| compound | space group | case | theory | result | experiment |
|---|---|---|---|---|---|
| SrCoAsO₆(112̄0) surface | #149 | 7.3 Å slab | PBEsol | total magnetic moment per atom 0.2 μB/atom | - |
| Co₃Si(001) surface | #63 | 3.6 Å slab | PBEsol | total magnetic moment per atom 1.0 μB/atom | - |
| La₂AlGe₂ | #127 | - | PBEsol | electronic DOS in a window of about ±0.4 eV centered on the Fermi energy 0.496 states/eV per atom | - |
| KNbO3 | R-3 | (10-11) surface, 9.1 Å film | AM05 | electron affinity 1.6 eV | - |
| SrCu2GeSe4 | Ama2 | B substituting for Ge, 1 in 4 | PBEsol | substitutional energy 0.8 eV | - |
| Ti₃VGe₄Si₄ | #5 | neutral Ge-site vacancy (next to 3 Ge, 2 Si, 2 Ti and 3 V), cell size N_atoms = 36 | PBEsol | electronic DOS in a window of about ±0.4 eV centered on the Fermi energy 0.441 states/eV per atom | - |
| CdZnGeO4 | Imma | In substituting for Zn, 1 in 4 | HSE06 | theoretical largest spacing between adjacent energy levels near the Fermi level 1.951 eV; theoretical E_gap (HOMO-LUMO) 0.000 eV | - |
| Hf₃TaSe₈ | - | two-dimensional crystal | v2-sregTM | electronic DOS in a window of about ±0.4 eV centered on the Fermi energy 0.319 states/eV per atom | - |
| SnGe2Si3N8 | R-3m | - | PBEsol | theoretical largest spacing between adjacent energy levels near the Fermi level 1.803 eV; theoretical E_gap (HOMO-LUMO) 1.803 eV | - |
| Ca₃Cu₂O₄Br₂ | #139 | - | r2SCAN+D3(BJ) | unit-cell parameter a 3.832 Å; lattice parameter c 23.39 Å | a = 3.865, c = 23.62 Å (powder) |
| ScPd₅As | #123 | Al-on-As substitution, 1 of 4 replaced | LDA | electronic DOS in a window of about ±0.4 eV centered on the Fermi energy 0.203 states/eV per atom | - |
| SrAu₂AgZn₂(101̄0) surface | #164 | 11.6 Å slab | r2SCAN | surface energy γ 1.0 J/m2 | - |
| MgAl2O4 | I41/amd | Cr substituting for Al, 1 in 8 | r2SCAN | M_tot per cell 3 Bohr magnetons; max. atomic spin moment ms 2.873 Bohr magnetons | - |
| Ga₂AlN₂P | #156 | - | HISS | electronic DOS in a window of about ±0.4 eV centered on the Fermi energy 0.026 states/eV per atom | - |
| Mn5Si3-type Zr₅Si₃ | #193 | Ag-on-Zr substitution (8-fold site), 1 of 20 replaced | MACE-MPA-0 (machine-learned potential) | substitutional energy 1.8 eV | - |
| Hf₂Pd | #227 | neutral Hf-site vacancy (6-fold site), supercell of 24 atoms, under palladium-rich conditions | PBEsol | E_f 1.7 eV | - |